DFT results

KVSe2 (P63/mmc), (11-20) surface, 3.5 Å film by HSE06 (remark: doubtful: the cells may differ in a second way, such as a distortion that only some of them made, so their differences needn't come from the stated change) → computed band gap 1.63 eV